Simulation summary

diffusion of the pair of substitutional Cl and a vacancy on Co sites along the coincidence interface of Si-terminated CoSi2(111) with β-Si3N4(0001), 4:1 lattice match, 0° rotation, strains of -1.2% and -1.2% in Si3N4; DFT (PBEsol) (remark: the same calculation in r2SCAN missed its lab check; an idealized interface; depends on the coverage, as the cell is narrow); E_segr vs the same defect in bulk CoSi2 (<0 = bound): -1.27 eV
diffusion of the pair of substitutional S and a vacancy on Si sites along the Σ11 (113)[1-10] symmetric tilt grain boundary in fluorite CoSi2; RPBE (remark: not checked against measurements); E_segr vs the same defect in bulk CoSi2 (<0 = bound): -1.33 eV